Simulation summary

MoCr₃B₄ (space group Pm, #6) was studied in GGA-PBEsol, where its Cr-site bond length averaged over the 7 nearest neighbours equals 2.207 Å.